DFT results

LAK on r2SCAN+rVV10 geometries predicts that 2H-WSe2 (P63/mmc) with Cl on 6.25% of the Se sites (2.0×10²¹ cm⁻³) (bulk layered crystal, periodic array of neutral dopants, at the undoped r2SCAN+rVV10 lattice, no spin-orbit coupling) (remark: not checked against measurements) has an undoped-host energy of the conduction valley 0.25 of the way from K toward H, measured from the CBM of 0.263 eV, a change on doping in the energy of the conduction valley at 0.25 of the way from K to H relative to the band edge of 0.142 eV, an energy depth of the K valence valley under the valence band edge, undoped host of 0.223 eV and a change on doping of the energy by which the K valence valley sits below E_V of -0.050 eV.
r2SCAN on r2SCAN+rVV10 geometries gives chlorine-doped 2H-WS2 (P63/mmc) at a doping concentration of 2.3×10²¹ cm⁻³ (6.25% of S sites) (bulk layered material, dopants in the neutral charge state, periodically repeated, pristine-host r2SCAN+rVV10 cell, 3m point symmetry at the dopant site, without SOC) (remark: not checked against measurements; another form is close in energy, and other methods may prefer it) an undoped-host energy of the conduction valley 0.25 of the way from K toward H, measured from the CBM of 0.168 eV and a change on doping in the energy of the conduction valley at 0.25 of the way from K to H relative to the band edge of 0.199 eV.